DFT results

Compound & Space group & System & Method & Remark & Result \\
\hline
orthorhombic SiGe & Pmm2 & +3% biaxial strain in the (001) plane, other dimensions held & PET-MAD-S 1.6 (machine-learned potential) & - & strain energy 20.03 meV atom⁻¹; average of the two in-plane principal stresses (tension taken as positive) 4.692 GPa \\
LuSi2NbO8 & I-4m2 & +3% biaxial strain in the (001) plane & LDA & - & strain energy 22.36 meV atom⁻¹; average of the two in-plane principal stresses (tension taken as positive) 10.58 GPa \\
rhombohedral Au$_4$Ru & R$\bar{3}$m & +0.75% biaxial strain in the (0001) plane & PBE & doubtful & strain energy 1.408 meV atom⁻¹ \\
orthorhombic Al$_2$YLaO$_6$ & Imm2 & -3% uniaxial strain along [001] & PBEsol & - & strain energy 10.64 meV atom⁻¹; axial stress under uniaxial loading (tensile positive) -10.66 GPa \\
monoclinic Ge$_2$Si$_3$ & C2/m & -2% biaxial strain in the (001) plane & PBEsol & - & strain energy 9.423 meV atom⁻¹; average of the two in-plane principal stresses (tension taken as positive) -3.626 GPa \\
Hf2ZrTiO8 & P-42m & +1.6% uniaxial strain along [100], other dimensions held & PBE & - & strain energy 2.756 meV atom⁻¹; axial stress under uniaxial loading (tensile positive) 5.115 GPa \\
rhombohedral Al$_2$BiLaO$_6$ & R32 & -4.5% biaxial strain in the (0001) plane, other dimensions held & PBE & - & strain energy 72.73 meV atom⁻¹; average of the two in-plane principal stresses (tension taken as positive) -25.31 GPa \\
CaH2O2 & - & sheet, +1.5% biaxial strain in its plane & PBE & - & strain energy 1.520 meV atom⁻¹; average in-plane stress σ$_{2D}$ (+ tensile, − compressive) 0.891 N/m \\
orthorhombic Bi$_2$Se$_3$ (bismuth triselenide) & Pnma & -4.5% biaxial strain in the (010) plane & GFN1-xTB (tight binding) & - & strain energy 32.62 meV atom⁻¹; average of the two in-plane principal stresses (tension taken as positive) -4.662 GPa \\
zabuyelite (dilithium carbonate) & - & +0.8% biaxial strain in the (001) plane & SevenNet-0 (machine-learned potential) & - & strain energy 0.436 meV atom⁻¹; average of the two in-plane principal stresses (tension taken as positive) 0.845 GPa \\
orthorhombic TiSi$_2$O$_6$ & C222 & +2% biaxial strain in the (001) plane, other dimensions held & PBEsol & - & strain energy 8.425 meV atom⁻¹; average of the two in-plane principal stresses (tension taken as positive) 4.176 GPa \\
cubic strontium difluoride & Fm$\bar{3}$m & -1% biaxial strain in the (110) plane & PBEsol & - & strain energy 1.590 meV atom⁻¹; average of the two in-plane principal stresses (tension taken as positive) -1.310 GPa \\
rhombohedral Ga$_4$Ni$_3$Pt & R3 & +1.5% biaxial strain in the (0001) plane & PET-MAD-S 1.6 (machine-learned potential) & - & strain energy 3.798 meV atom⁻¹; average of the two in-plane principal stresses (tension taken as positive) 3.027 GPa \\
monoclinic PbHgBa & C2/m & +4.5% biaxial strain in the (001) plane, other dimensions held & PBEsol & - & strain energy 29.72 meV atom⁻¹; average of the two in-plane principal stresses (tension taken as positive) 3.050 GPa \\
GaSb & I-4m2 & -2.25% uniaxial strain along [110] & PBEsol & doubtful & strain energy 4.652 meV atom⁻¹ \\
MnP-type nickel monosilicide & - & +2.4% biaxial strain in the (001) plane & SevenNet-l3i5 (machine-learned potential) & - & strain energy 8.381 meV atom⁻¹; average of the two in-plane principal stresses (tension taken as positive) 4.425 GPa \\
calcite-type gallium orthoborate & - & +2.4% biaxial strain in the (0001) plane, other dimensions held & PBEsol & - & strain energy 16.30 meV atom⁻¹; average of the two in-plane principal stresses (tension taken as positive) 12.51 GPa \\
Hf4ZrSe10 & P-3m1 & +2.4% biaxial strain in the (0001) plane & MACE-MPA-0+D3(BJ) (machine-learned potential) & - & strain energy 10.27 meV atom⁻¹; average of the two in-plane principal stresses (tension taken as positive) 2.739 GPa \\
MgZnTe2 & P3m1 & -1.6% biaxial strain in the (0001) plane & PBE+D3(BJ) & - & strain energy 4.437 meV atom⁻¹; average of the two in-plane principal stresses (tension taken as positive) -1.335 GPa \\
MoW$_2$S$_3$Se$_3$ & - & 2D sheet, +2.4% uniaxial strain in its plane, at right angles to a shortest lattice vector & Stillinger-Weber (force field) & - & strain energy 6.049 meV atom⁻¹; σ$_{2D}$ (uniaxial, tensile positive) 2.650 N/m \\
orthorhombic Sn$_2$CSi$_5$ & Cmm2 & -1.5% uniaxial strain along [010] & r2SCAN & - & strain energy 2.174 meV atom⁻¹; axial stress under uniaxial loading (tensile positive) -2.218 GPa \\
InGa2AlSb4 & R3m & -3% uniaxial strain along [11-20], other dimensions held & LDA & - & strain energy 8.363 meV atom⁻¹; axial stress under uniaxial loading (tensile positive) -3.135 GPa \\
hexagonal Ge$_3$Si$_3$N$_8$ & P$\bar{6}$ & -1% biaxial strain in the (0001) plane & PBEsol & - & strain energy 3.409 meV atom⁻¹; average of the two in-plane principal stresses (tension taken as positive) -4.588 GPa \\
trigonal InLiTl$_2$Cl$_6$ & P$\bar{3}$m1 & -2% uniaxial strain along [0001] & PET-OMat-S (machine-learned potential) & - & strain energy 1.127 meV atom⁻¹; axial stress under uniaxial loading (tensile positive) -0.628 GPa \\
trigonal BiSbTe$_2$ & P3m1 & +2.4% biaxial strain in the (0001) plane, other dimensions held & PBE+D3(BJ) & - & strain energy 11.20 meV atom⁻¹; average of the two in-plane principal stresses (tension taken as positive) 2.195 GPa \\
4H-carborundum & P6$_3$mc & +1% biaxial strain in the (0001) plane, other dimensions held & PBEsol & - & strain energy 3.798 meV atom⁻¹; average of the two in-plane principal stresses (tension taken as positive) 5.832 GPa \\
Zr3Ag4Ge2 & P-62m & -2% biaxial strain in the (0001) plane & PET-OMat-S (machine-learned potential) & - & strain energy 4.984 meV atom⁻¹; average of the two in-plane principal stresses (tension taken as positive) -2.203 GPa \\
Fe3CoB4 & Imm2 & +1% uniaxial strain along [100], other dimensions held & MACE-MPA-0 (machine-learned potential) & - & strain energy 0.893 meV atom⁻¹; axial stress under uniaxial loading (tensile positive) 3.662 GPa \\
cubic NbAlPbLaO$_6$ & F$\bar{4}$3m & +1% biaxial strain in the (111) plane & PET-OMat-S (machine-learned potential) & - & strain energy 1.241 meV atom⁻¹; average of the two in-plane principal stresses (tension taken as positive) 1.554 GPa \\
BiInPBr & - & 2D sheet, +2% biaxial strain in its plane & PBE & - & strain energy 4.697 meV atom⁻¹; average in-plane stress σ$_{2D}$ (+ tensile, − compressive) 1.036 N/m \\
t-tellurium & - & +0.5% uniaxial strain along [1-100] & PBE+D3(BJ) & - & strain energy 0.077 meV atom⁻¹; axial stress under uniaxial loading (tensile positive) 0.144 GPa \\
NaHF2 & R-3m & -2.4% uniaxial strain along [0001] & MACE-MPA-0 (machine-learned potential) & - & strain energy 1.788 meV atom⁻¹; axial stress under uniaxial loading (tensile positive) -1.799 GPa \\